First-principles data

HfSc4Zr [#15] by DFT-r2SCAN => volume magnetization μ0M 0.13 T, electron spin polarisation at εF -4 %